Computed values

tetragonal ordered Ta$_{1.5}$Nb$_{0.5}$Cr in P4/mmm, tetragonal, lattice parameters set to Ta$_3$NbMo$_2$ values; LDA; density of states within about 0.2 eV of the Fermi level: 1.161 states/eV per atom
3R-NbS2 in R3m, +1.5% shear strain between [11-20] and [0001]; HSE12s; density of states within about 0.2 eV of the Fermi level: 0.791 states/eV per atom; mean Fermi velocity: 2.563 10⁵ m/s
Mg2ScCu in I4/mmm; LDA; density of states within about 0.2 eV of the Fermi level: 0.745 states/eV per atom
CaScLi2Ga2 in P-3m1, +4.5% biaxial strain in the (0001) plane, other dimensions held; r2SCAN; density of states within about 0.2 eV of the Fermi level: 0.596 states/eV per atom; energy relative to the unstrained cell: 29.46 meV/atom; mean in-plane stress, positive in tension: 4.507 GPa
rhombohedral V$_3$IrGeSi$_3$ in R3, rhombohedral; r2SCAN; density of states within about 0.2 eV of the Fermi level: 0.609 states/eV per atom
tetragonal CaAuPdGe$_2$ in I$\bar{4}$m2, tetragonal; HISS+SOC; density of states within about 0.2 eV of the Fermi level: 0.326 states/eV per atom
BaLaCuO4 in I4mm; LDA; density of states within about 0.2 eV of the Fermi level: 0.280 states/eV per atom
rhombohedral Au$_2$CuIn$_2$Sn in R3m, rhombohedral; SOGGA; density of states within about 0.2 eV of the Fermi level: 0.352 states/eV per atom
hexagonal Mg$_2$CoSn in P6$_3$/mmc, hexagonal; WC; density of states within about 0.2 eV of the Fermi level: 0.567 states/eV per atom
cubic MgTiAuCu in F$\bar{4}$3m, cubic, lattice parameters set to MgTiAuAg values; PBEsol; density of states within about 0.2 eV of the Fermi level: 0.623 states/eV per atom; mean Fermi velocity: 3.563 10⁵ m/s; Drude plasma energy (mean over directions): 3.537 eV; resistivity times mean free path, ρλ (mean over directions): 15.55 10⁻¹⁶ Ω m²
tetragonal LuRh$_2$PtB in P4/mmm, tetragonal; r2SCAN; density of states within about 0.2 eV of the Fermi level: 0.053 states/eV per atom
cubic ScZrRhCu in F$\bar{4}$3m, cubic, (001)-plane biaxial strain: +2.25%, cell clamped out of plane; vdW-DF3-opt2; density of states within about 0.2 eV of the Fermi level: 0.789 states/eV per atom; mean Fermi velocity: 3.745 10⁵ m/s; energy relative to the unstrained cell: 13.93 meV/atom; mean in-plane stress, positive in tension: 5.970 GPa
trigonal In$_3$BP$_3$Sb in P3m1, trigonal; N12; density of states within about 0.2 eV of the Fermi level: 0.220 states/eV per atom
orthorhombic V$_2$Ni in Fmmm, orthorhombic; LDA; density of states within about 0.2 eV of the Fermi level: 1.000 states/eV per atom; mean Fermi velocity: 3.315 10⁵ m/s
YNbGe in P4/nmm; HSE06; density of states within about 0.2 eV of the Fermi level: 0.902 states/eV per atom
tetragonal BaAuGa$_2$Si in I4mm, tetragonal; WC; density of states within about 0.2 eV of the Fermi level: 0.432 states/eV per atom
YRh2Sn in I4/mmm, +3% shear strain between [110] and [001]; LDA; density of states within about 0.2 eV of the Fermi level: 0.437 states/eV per atom; mean Fermi velocity: 4.960 10⁵ m/s
tetragonal Ca$_2$AuCu in P4/mmm, tetragonal; LDA; density of states within about 0.2 eV of the Fermi level: 0.644 states/eV per atom; mean Fermi velocity: 6.465 10⁵ m/s
A15 Nb$_3$Au, (111)-plane biaxial strain: +3%, cell clamped out of plane; PBEsol; density of states within about 0.2 eV of the Fermi level: 1.482 states/eV per atom; energy relative to the unstrained cell: 39.04 meV/atom; mean in-plane stress, positive in tension: 11.12 GPa
Ni2CuZn in C2/m; PBEsol+SOC; density of states within about 0.2 eV of the Fermi level: 0.726 states/eV per atom; largest spin moment on one atom: 0.025 μB
trigonal Mg$_2$Pd$_3$Sb in P$\bar{3}$m1, trigonal, (0001)-plane biaxial strain: +2.4%, cell clamped out of plane; HSEsol; density of states within about 0.2 eV of the Fermi level: 0.302 states/eV per atom; mean in-plane stress, positive in tension: 5.772 GPa
hexagonal BaAu$_3$Ga$_2$ in P6/mmm, hexagonal; AM05; density of states within about 0.2 eV of the Fermi level: 0.492 states/eV per atom
trigonal Fe$_2$CoIr$_6$ in P$\bar{3}$1m, trigonal; optB88-vdW; density of states within about 0.2 eV of the Fermi level: 1.062 states/eV per atom; spin polarisation near the Fermi level: -10.20 %; largest spin moment on one atom: 2.623 μB
V2In in I4/mmm, -1% biaxial strain in the (001) plane; r2SCAN; density of states within about 0.2 eV of the Fermi level: 0.616 states/eV per atom; mean Fermi velocity: 3.907 10⁵ m/s; energy relative to the unstrained cell: 2.878 meV/atom; mean in-plane stress, positive in tension: -2.924 GPa
tetragonal FeMn$_4$ in I4/m, tetragonal; PBEsol (remark: not the ground state; doubtful); density of states within about 0.2 eV of the Fermi level: 1.539 states/eV per atom; shear modulus (Hill average): 152.0 GPa; Young's modulus (Hill average): 392.5 GPa; elastic constant C11: 483.1 GPa; elastic constant C12: 208.0 GPa; elastic constant C13: 247.6 GPa
trigonal HfTaN in P3m1, trigonal; TM; density of states within about 0.2 eV of the Fermi level: 0.222 states/eV per atom; mean Fermi velocity: 4.659 10⁵ m/s; Drude plasma energy (mean over directions): 3.362 eV; Drude plasma energy (in the basal plane): 3.079 eV; Drude plasma energy (along c): 3.865 eV; resistivity times mean free path, ρλ (mean over directions): 24.84 10⁻¹⁶ Ω m²
trigonal VSTe in P3m1, trigonal, lattice parameters set to SnSTe values; HSE06+D3(BJ); density of states within about 0.2 eV of the Fermi level: 0.429 states/eV per atom; spin polarisation near the Fermi level: 38.93 %; largest spin moment on one atom: 1.856 μB
tetragonal Sb$_2$S in P4/nmm, tetragonal; rVV10; density of states within about 0.2 eV of the Fermi level: 0.615 states/eV per atom
tetragonal ordered Hf$_{1.5}$Ti$_{0.5}$Rh in P4/mmm, tetragonal; HSE06; density of states within about 0.2 eV of the Fermi level: 0.691 states/eV per atom
orthorhombic IrPtAl$_2$ in Cmmm, orthorhombic; vdW-DF; density of states within about 0.2 eV of the Fermi level: 0.234 states/eV per atom; mean Fermi velocity: 9.251 10⁵ m/s
monoclinic CoPtSe$_4$ in P2/m, monoclinic, uniaxial strain ε = +3% along [010]; PBEsol; density of states within about 0.2 eV of the Fermi level: 0.349 states/eV per atom
trigonal BaSrZn$_2$SiGa in P3m1, trigonal; r2SCAN (remark: doubtful: the average over energy may be far from the value at the Fermi level itself, and can even change the other way); density of states within about 0.2 eV of the Fermi level: 0.529 states/eV per atom